DFT (LDA) predicts that a CuInP2S6-type monolayer of CuGaP2Se6 in its polar form (the polar form is taken with its dipole pointing up, in an applied vertical field D/ε0, positive upward, atoms held fixed, steps are vacuum above minus below, without the applied field's own drop) (remark: not checked against measurements) has a potential step at an applied field of -2 V/nm of -770.0 mV, a potential step at an applied field of -1 V/nm of -219.9 mV, a potential step at an applied field of -0.4 V/nm of 110.4 mV, a potential step at an applied field of 0 V/nm of 330.4 mV, a potential step at an applied field of 0.4 V/nm of 550.4 mV and a potential step at an applied field of 1 V/nm of 880.4 mV.